Calculated properties

## rhombohedral Ba$_{3}$Sr$_{3}$In$_{2}$Ir$_{2}$O$_{12}$ (R32, rhombohedral)
HSE06 results
theoretical band gap E$_{g}$: 2.60 eV

## tetragonal Y$_{2}$Hf$_{2}$CuTe$_{2}$ (I4/mmm, tetragonal)
r2SCAN results
ρ: 8.57 g cm⁻³
crystal binding energy relative to isolated atoms: 5.01 eV/atom
density of states at the Fermi energy: 0.662 per eV per atom

## triclinic Lu$_{15}$W$_{8}$MoO$_{48}$ (P1, triclinic)
r2SCAN results
magnetic moment per atom: 0.00 μB per atom

## orthorhombic Cd$_{2}$ScIn$_{5}$O$_{10}$F$_{2}$ (I2$_{1}$2$_{1}$2$_{1}$, orthorhombic)
HSE06 results
theoretical band gap E$_{g}$: 2.56 eV